DFT results

Compound  Symmetry  Case  Theory  Remark  Result
TaNbO₅  P2/m  -  MS2  doubtful  electron band mass 0.68 m_0
ordered Cd₀.₅Zn₀.₅Sc₂O₄  F4̄3m  at 20 GPa  mBJ  -  electron band mass 1.20 m_0
BeZn₃S₃Se  P3m1  -  DFT-PBEsol  without LO-TO splitting  highest optical phonon frequency at Γ 532 1/cm
ilmenite-type LiNbO₃  -  +2.4% biaxial strain in (0001), no Poisson relaxation  DFT-PBEsol  -  ⟨dNN⟩ 1.961 Å; shortest center-to-vertex distance in the O coordination polyhedron 1.897 Å; maximum first-shell bond length around oxygen 2.270 Å
Fe₄CoPd₅  P4/mmm  -  AM05  -  net magnetization 1.52 Bohr magnetons per atom
ordered In₀.₅Ga₀.₅Se  -  2D form  PET-MAD-S 1.6+D3(BJ) (machine-learned potential)  without LO-TO splitting  highest optical phonon frequency at Γ 271 1/cm
BiSb₃S₆  R3m  -  PET-OMat-S+D3(BJ) (machine-learned potential)  -  elastic tensor component C44 20.24 GPa
ordered W₀.₅Mo₀.₅STe  P6̄m2  uniaxial ε_[0001] = +1%, ε⊥ = 0  PBE+D3(BJ)  -  ⟨dNN⟩ 2.572 Å; shortest center-to-vertex distance in the W coordination polyhedron 2.704 Å; maximum first-shell bond length around tungsten 2.704 Å
NbMoRuCo  Pmmm  -0.5% biaxial strain in the (100) plane  DFT-PBE  -  N(E) within ~0.2 eV of EF 1.078 states/eV per atom; mean carrier speed at the Fermi energy 4.502 10⁵ m/s
InSb  Immm  -1% biaxial strain parallel to (100)  r2SCAN+D4  -  N(E) within ~0.2 eV of EF 0.371 states/eV per atom; mean carrier speed at the Fermi energy 13.46 10⁵ m/s
Ca₂Si₃C  R32  -  DFT-PBE  -  N(E) within ~0.4 eV of EF 0.296 states/eV per atom
In3AlN4  R3m  -  MACE-MPA-0 (machine-learned potential)  -  mean atomic volume 14.7 Å3/atom